monoclinic Mg2PbSeTe2 [#8] | r2SCAN meta-GGA | lowest optical-branch frequency at the BZ center (negative for an imaginary mode): 32.00 cm^-1 | mean high-frequency relative permittivity: 6.006 | static refractive index n(0) averaged over directions: 2.451
monoclinic Al2In [#12] | SevenNet-l3i5 (machine-learned potential) | lowest optical-branch frequency at the BZ center (negative for an imaginary mode): 20.27 cm^-1
BaSeBr [Immm] | r2SCAN meta-GGA | lowest optical-branch frequency at the BZ center (negative for an imaginary mode): 46.99 cm^-1 | mean phonon thermal conductivity κ_ph at a temperature of 300 K: 1.858 W/m-K | mean κ_lat of the monoisotopic crystal at room temperature: 1.867 W/m-K
tetragonal AlNbPt2 [#123] | PET-OMAD-S (machine-learned potential) | lowest optical-branch frequency at the BZ center (negative for an imaginary mode): 80.24 cm^-1
monoclinic PtSe6SnZr [#8] | rVV10 | lowest optical-branch frequency at the BZ center (negative for an imaginary mode): 49.81 cm^-1
SrHfO3 [Cmcm], on the lattice of SrPtO3 | DFT (PBEsol) | lowest optical-branch frequency at the BZ center (negative for an imaginary mode): 53.54 cm^-1 | mean high-frequency relative permittivity: 4.557 | static refractive index n(0) averaged over directions: 2.135
orthorhombic AlAsIn4N4 [#44] | r2SCAN meta-GGA | lowest optical-branch frequency at the BZ center (negative for an imaginary mode): 59.38 cm^-1
monoclinic C3VW2 [#8] | PET-OMat-S (machine-learned potential) | lowest optical-branch frequency at the BZ center (negative for an imaginary mode): 175.0 cm^-1
rhombohedral As2In7P2Sb3 [#160], +2.4% uniaxial strain along [0001] | r2SCAN meta-GGA | lowest optical-branch frequency at the BZ center (negative for an imaginary mode): 22.99 cm^-1
orthorhombic GaHfMgZn [#47], +2.25% biaxial strain in the (010) plane, other dimensions held | r2SCAN meta-GGA | lowest optical-branch frequency at the BZ center (negative for an imaginary mode): 111.4 cm^-1
hexagonal CoSnZn2 [#194] | r2SCAN meta-GGA | lowest optical-branch frequency at the BZ center (negative for an imaginary mode): 67.39 cm^-1
Au2ZnGeS3Te [Cm] | r2SCAN meta-GGA | lowest optical-branch frequency at the BZ center (negative for an imaginary mode): -31.51 cm^-1
rhombohedral CrO3Y [#167], on the lattice of LaCrO3 | r2SCAN meta-GGA | lowest optical-branch frequency at the BZ center (negative for an imaginary mode): -133.4 cm^-1
TiAgB [Cmcm], -2.4% biaxial strain in the (100) plane | DFT (PBEsol) | lowest optical-branch frequency at the BZ center (negative for an imaginary mode): 157.6 cm^-1
hexagonal CaCu2Pt3 [#191] | PET-OMat-S (machine-learned potential) | lowest optical-branch frequency at the BZ center (negative for an imaginary mode): 54.64 cm^-1
Al4P3Bi [R3m] | PET-MAD-S 1.6 (machine-learned potential) | lowest optical-branch frequency at the BZ center (negative for an imaginary mode): 47.87 cm^-1
TiRuCu2 [P4/mmm] | MACE-MPA-0 (machine-learned potential) | lowest optical-branch frequency at the BZ center (negative for an imaginary mode): 155.3 cm^-1
rhombohedral FNTh [#166] | DFT (PBEsol) | lowest optical-branch frequency at the BZ center (negative for an imaginary mode): 100.1 cm^-1
tetragonal Hf2InLi [#123] | PET-OMat-S (machine-learned potential) | lowest optical-branch frequency at the BZ center (negative for an imaginary mode): 87.06 cm^-1
SrAg2Se2 [P-3m1], on the lattice of SrAg2S2 | SevenNet-0 (machine-learned potential) | lowest optical-branch frequency at the BZ center (negative for an imaginary mode): 63.37 cm^-1
InB3P2As2 [Amm2] | DFT (PBEsol) | lowest optical-branch frequency at the BZ center (negative for an imaginary mode): 41.69 cm^-1
orthorhombic Al5Co [#47] | HSE06 hybrid DFT | lowest optical-branch frequency at the BZ center (negative for an imaginary mode): 111.7 cm^-1
rhombohedral ordered Sc0.5In0.5N [#160], -0.5% biaxial strain in the (0001) plane | r2SCAN meta-GGA | lowest optical-branch frequency at the BZ center (negative for an imaginary mode): 106.8 cm^-1 | mean phonon thermal conductivity κ_ph at a temperature of 300 K: 67.05 W/m-K | lattice thermal conductivity perpendicular to the c axis at room temperature: 79.61 W/m-K | lattice thermal conductivity κ_L along c at room temperature: 41.94 W/m-K | mean κ_lat of the monoisotopic crystal at room temperature: 67.41 W/m-K
tetragonal As2Be2Sr [#139] | PET-MAD-S 1.6 (machine-learned potential) | lowest optical-branch frequency at the BZ center (negative for an imaginary mode): 97.10 cm^-1
trigonal MoS2Te2Ti [#156], +3% shear strain between [11-20] and [0001] | rVV10 | lowest optical-branch frequency at the BZ center (negative for an imaginary mode): 19.95 cm^-1
monoclinic As6Ge3MgZn2 [#5] | SevenNet-0 (machine-learned potential) | lowest optical-branch frequency at the BZ center (negative for an imaginary mode): 56.37 cm^-1
Zn5S2SeTe2 [R3m] | r2SCAN meta-GGA | lowest optical-branch frequency at the BZ center (negative for an imaginary mode): 34.87 cm^-1 | mean phonon thermal conductivity κ_ph at a temperature of 300 K: 7.879 W/m-K | lattice thermal conductivity perpendicular to the c axis at room temperature: 9.061 W/m-K | mean κ_lat of the monoisotopic crystal at room temperature: 8.143 W/m-K
trigonal GeO6SiSn [#149] | r2SCAN meta-GGA | lowest optical-branch frequency at the BZ center (negative for an imaginary mode): 217.2 cm^-1 | mean high-frequency relative permittivity: 3.841 | static refractive index n(0) averaged over directions: 1.960 | double refraction (n_e − n_o): -0.033
orthorhombic B2Hf2In [#65] | PET-MAD-S 1.6 (machine-learned potential) (remark: doubtful: it relaxed to a cell whose proportions differ from the given one's by over 8%) | lowest optical-branch frequency at the BZ center (negative for an imaginary mode): 64.92 cm^-1
wurtzite MgSe [P63mc], +2% biaxial strain in the (0001) plane | r2SCAN+D3(BJ)-ATM | lowest optical-branch frequency at the BZ center (negative for an imaginary mode): 63.27 cm^-1 | mean high-frequency relative permittivity: 4.246 | static refractive index n(0) averaged over directions: 2.061 | double refraction (n_e − n_o): 0.026; vs measured: unstrained MgSe (phase not stated): refractive index = 2.48 (at 589 nm); unstrained MgSe (rock salt, Fm-3m): electronic permittivity = 5.9
cubic HgKRbTe [#216] | DFT (PBEsol) | lowest optical-branch frequency at the BZ center (negative for an imaginary mode): 36.25 cm^-1 | mean high-frequency relative permittivity: 6.753 | absorption edge at α = 10 μm⁻¹: 2.101 eV | optical reflectance for 589 nm light: 39.34 % | n at 589 nm: 4.308 | k at 589 nm: 0.483
monoclinic AlIn3N6Sc2 [#12] | r2SCAN meta-GGA | lowest optical-branch frequency at the BZ center (negative for an imaginary mode): 118.0 cm^-1 | mean phonon thermal conductivity κ_ph at a temperature of 300 K: 6.059 W/m-K | mean κ_lat of the monoisotopic crystal at room temperature: 6.061 W/m-K